First-principles data

Formula  Space group  Theory  Nearest neighbours (Au–S) [Å]  Nearest neighbours (Na–S) [Å]
NaAuS2  P21/c  DFT (r2SCAN)  2.35  2.84